In the lab, Sb2S3 (Pnma) shows a density of 4.56 g/cm³ (stibnite) and a cohesive energy of 3.12 eV per atom (heats of formation). r2SCAN+rVV10 gives stibnite (antimony trisulfide) (space group No. 62) a mass per unit volume of 4.31 g cm⁻³ and a cohesive energy of 3.26 eV atom⁻¹.
r2SCAN+rVV10 gives AgSc2O2(PO4) (space group P21/c) a calculated band gap of 2.9 eV.